First-principles data

formula	method	remark	result
amorphous Ti37Hf32Al31 oxide	r²SCAN with HSE06's shift	a learned potential made the glass	theoretical Tauc gap 4.292 eV; refractive index at 633 nm 2.095
amorphous Ge11Se52Te37	r²SCAN with HSE06's shift	a learned potential made the glass; this method failed a lab check: Tauc gap, between like materials	theoretical Tauc gap 0.993 eV
amorphous Al0.51Ba0.27Si0.16Hf0.06O0.8N0.45	r²SCAN with HSE06's shift	a learned potential made the glass	theoretical Tauc gap 4.182 eV; refractive index at 633 nm 1.879
amorphous 67TiO2-33SiO2 (mol%)	r²SCAN with HSE06's shift	a learned potential made the glass	theoretical Tauc gap 4.340 eV; refractive index at 633 nm 2.051
amorphous Nb39Si37Ge24 oxide	r²SCAN with HSE06's shift	a learned potential made the glass	theoretical Tauc gap 4.656 eV; refractive index at 633 nm 1.735
amorphous Ga29As21Ge11Se39	r²SCAN with HSE06's shift	a learned potential made the glass; this method failed a lab check: Tauc gap, between like materials	theoretical Tauc gap 1.398 eV
amorphous Hf80Si12Y8 oxynitride with 34% N	r²SCAN with HSE06's shift	a learned potential made the glass	theoretical Tauc gap 3.526 eV; refractive index at 633 nm 2.269
amorphous B52Si48 oxynitride with 41% N	r²SCAN with HSE06's shift	a learned potential made the glass	theoretical Tauc gap 5.142 eV; refractive index at 633 nm 1.679